First-principles data

Crystal	Case	Functional	Remark	Result
(2×1)-reconstructed Si0.5Ge0.5(100) surface with each dimer atom terminated by one hydrogen atom	etch step (*Ge)(*GeH)(*Si)SiH → the surface without it + SiH2(g) (SiH2 leaving, with its neighbour's H), at the Si that starts bonded to H at 1.49, Si at 2.36, Ge at 2.40 and Ge at 2.45 Å, whose 2.40 Å bond breaks, whose 2.36 Å bond breaks, whose 2.45 Å bond breaks, 1.22 nm² cell	r2SCAN+rVV10	one random arrangement of the alloy; the saddle covers only part of the step	Si-H distance at the transition state (a bond that the reaction forms) 2.00 Å; scissile Ge–H bond length in the transition structure 1.59 Å; Si···Ge distance in the TS, shorter of the two bonds that break 2.39 Å; transition-state Si-Ge bond length, longer of the two bonds broken 2.89 Å; TS bond distance of the Si–Si bond cleaved in the reaction 2.36 Å; ν_imag(TS) (lower bound) 578 cm⁻¹
H/InN(0001), with the reaction site excluded from the H coverage	reaction SiH3* + H* → SiH4(g) (recombinative desorption) at two neighbouring top atoms (In-SiH3 and In-H), H on three top atoms in four, 1.30 nm² cell	r2SCAN+rVV10	its electronic state is in doubt	transition-state interatomic distance of the Si–H bond made in the reaction 1.67 Å; TS bond length of the In–Si bond that is cleaved 2.92 Å; TS bond length of the In–H bond that is cleaved 2.00 Å; lower bound on the imaginary vibrational wavenumber of the transition state 423 cm⁻¹